Calculations on the (010) face of Ba₂ThAg₂Se₅ (barium thorium silver selenide) (#12) (4.3 Å film) with HISS yield a calculated minimum direct band gap of 3.072 eV.